Simulation summary

DFT-LDA gives Ag₅Bi₂Cu (No. 25) a computed band-gap energy of 0.00 eV.
r2SCAN+D3(BJ) predicts that AsTe (No. 216) has a computed band-gap energy of 0.00 eV.
GGA-PBE predicts that AsLa (No. 194) (relaxed from the NiAs structure type) has a computed band-gap energy of 0.00 eV.
PBE+D3(BJ)-ATM+SOC gives YAlN2 (P-6m2) a computed band-gap energy of 0.43 eV.